Computed values

* gas-phase dissociation TaCl3(OiPr)2 → TaCl2(OiPr)2 + Cl: ωB97M-V//ωB97X-D3(BJ) (remark: not checked against measurements) bond cleavage energy at 0 K 4.15 eV
* gas-phase dissociation Hf(NHMe)(NMe2)3 → Hf(NHMe)(NMe2)2 + NMe2: r2SCAN-D4//ωB97X-D3(BJ) (remark: not checked against measurements) bond cleavage energy at 0 K 3.80 eV
* gas-phase dissociation Ni(CO)2(NCMe) → Ni(CO)(NCMe) + CO, NCMe: acetonitrile: CCSD(T)//ωB97X-D3(BJ) (remark: not checked against measurements; some of this molecule's thresholds have a large triples correction) bond cleavage energy at 0 K 1.19 eV
* gas-phase dissociation Si(iBu)F3 → Si(iBu)F2 + F: CCSD(T)//ωB97X-D3(BJ) (remark: not checked against measurements) bond cleavage energy at 0 K 7.12 eV
* the gas-phase dissociation Co(NH2)(iPr-amd) → Co(NH2) + iPr-amd, iPr-amd: N,N'-diisopropylacetamidinato: ωB97M-V//ωB97X-D3(BJ) (remark: not checked against measurements; spin-contaminated) bond cleavage energy at 0 K 3.93 eV
* gas-phase dissociation TiCp(NMe2) → TiCp + NMe2: CCSD(T)//ωB97X-D3(BJ) (remark: not checked against measurements; a ground state's spin is unsure) bond cleavage energy at 0 K 3.84 eV
* gas-phase dissociation ZnMe2(OMe2) → ZnMe(OMe2) + CH3: CCSD(T)//ωB97X-D3(BJ) (remark: not checked against measurements) bond cleavage energy at 0 K 3.27 eV
* the gas-phase dissociation Ru(vtms)(CO)3 → Ru(vtms)(CO)2 + CO, vtms: vinyltrimethylsilane: ωB97M-V//ωB97X-D3(BJ) (remark: not checked against measurements) bond cleavage energy at 0 K 1.39 eV
* gas-phase bond fission of TeF₆ yielding TeF₅ + F: CCSD(T)//ωB97X-D3(BJ) (remark: not checked against measurements) bond cleavage energy at 0 K 4.56 eV
* gas-phase dissociation La(NHMe)3 → La(NHMe)2 + NHMe: CCSD(T)//ωB97X-D3(BJ) (remark: not checked against measurements) bond cleavage energy at 0 K 3.65 eV
* gas-phase dissociation Co(CO)2(NO)(SMe2) → Co(CO)2(NO) + Me2S: ωB97M-V//ωB97X-D3(BJ) (remark: not checked against measurements; spin-contaminated) bond cleavage energy at 0 K 1.05 eV
* gas-phase dissociation PCl2(OSiMe3) → PCl2 + OSiMe3: CCSD(T)//ωB97X-D3(BJ) (remark: not checked against measurements) bond cleavage energy at 0 K 4.49 eV
* the gas-phase dissociation ScCl3(NMe3) → ScCl3 + NMe3: r2SCAN-D4//ωB97X-D3(BJ) (remark: not checked against measurements) bond cleavage energy at 0 K 1.81 eV
* gas-phase dissociation MgCpPh → MgPh + Cp: B2GP-PLYP-D3(BJ)//ωB97X-D3(BJ) (remark: not checked against measurements) bond cleavage energy at 0 K 3.61 eV
* gas-phase dissociation ScCl2(OSiMe3) → ScCl2 + OSiMe3: B2GP-PLYP-D3(BJ)//ωB97X-D3(BJ) (remark: not checked against measurements) bond cleavage energy at 0 K 6.11 eV
* gas-phase dissociation CoCp(NMe3) → CoCp + NMe3: r2SCAN-D4//ωB97X-D3(BJ) (remark: not checked against measurements) bond cleavage energy at 0 K 1.58 eV
* gas-phase dissociation BCl2(hfac) → BCl(hfac) + Cl, hfac: hexafluoroacetylacetonato: r2SCAN-D4//ωB97X-D3(BJ) (remark: not checked against measurements) bond cleavage energy at 0 K 2.59 eV
* isolated pyridine adduct NbCl₅(py) with one Cl atom split off to give NbCl₄(py), py: pyridine: r2SCAN-D4//ωB97X-D3(BJ) (remark: not checked against measurements) bond cleavage energy at 0 K 3.19 eV
* gas-phase dissociation SiMe2(OEt)2 → SiMe(OEt)2 + CH3: CCSD(T)//ωB97X-D3(BJ) (remark: not checked against measurements) bond cleavage energy at 0 K 4.07 eV
* gas-phase dissociation MgCp(NHtBu) → MgCp + NHtBu: r2SCAN-D4//ωB97X-D3(BJ) (remark: not checked against measurements) bond cleavage energy at 0 K 3.06 eV
* gas-phase dissociation Y(NH2)(OEt)2 → Y(OEt)2 + NH2: CCSD(T)//ωB97X-D3(BJ) (remark: not checked against measurements) bond cleavage energy at 0 K 4.04 eV
* gas-phase dissociation Sc(NH2)(NEtMe)2 → Sc(NH2)(NEtMe) + NEtMe: B2GP-PLYP-D3(BJ)//ωB97X-D3(BJ) (remark: not checked against measurements) bond cleavage energy at 0 K 3.79 eV
* the gas-phase dissociation Ti(MeCp)H3 → TiH3 + MeCp: CCSD(T)//ωB97X-D3(BJ) (remark: not checked against measurements; some of this molecule's thresholds have a large triples correction) bond cleavage energy at 0 K 4.29 eV
* the gas-phase dissociation Pt(CO)2(NMe3) → Pt(CO)(NMe3) + CO: ωB97M-V//ωB97X-D3(BJ) (remark: not checked against measurements) bond cleavage energy at 0 K 0.60 eV
* gas-phase dissociation Nb(SiMe3)F4 → NbF4 + SiMe3: PBE0-D3(BJ)//ωB97X-D3(BJ) (remark: not checked against measurements) bond cleavage energy at 0 K 1.95 eV
* gas-phase dissociation GeCl3(SMe) → GeCl2(SMe) + Cl: CCSD(T)//ωB97X-D3(BJ) (remark: not checked against measurements) bond cleavage energy at 0 K 3.84 eV
* gas-phase dissociation Zr(NHtBu)(OMe)3 → Zr(OMe)3 + NHtBu: ωB97M-V//ωB97X-D3(BJ) (remark: not checked against measurements) bond cleavage energy at 0 K 4.01 eV
* gas-phase dissociation GeF(hmds) → Ge(hmds) + F, hmds: bis(trimethylsilyl)amido: ωB97M-V//ωB97X-D3(BJ) (remark: not checked against measurements) bond cleavage energy at 0 K 5.58 eV
* gas-phase dissociation RuH(iPr-amd)(CO)2 → RuH(iPr-amd)(CO) + CO, iPr-amd: N,N'-diisopropylacetamidinato: PBE0-D3(BJ)//ωB97X-D3(BJ) (remark: not checked against measurements) bond cleavage energy at 0 K 2.41 eV
* gas-phase dissociation Rh(dmae) → Rh + dmae, dmae: 2-dimethylaminoethoxo: CCSD(T)//ωB97X-D3(BJ) (remark: not checked against measurements; a ground state's spin is unsure; an atom's spin-orbit lowering may be too small) bond cleavage energy at 0 K 3.48 eV
* gas-phase dissociation Nb(tBu)Cl4 → Nb(tBu)Cl3 + Cl: r2SCAN-D4//ωB97X-D3(BJ) (remark: not checked against measurements) bond cleavage energy at 0 K 3.12 eV
* the gas-phase dissociation TeCl(NEt2) → Te(NEt2) + Cl: ωB97M-V//ωB97X-D3(BJ) (remark: not checked against measurements) bond cleavage energy at 0 K 2.74 eV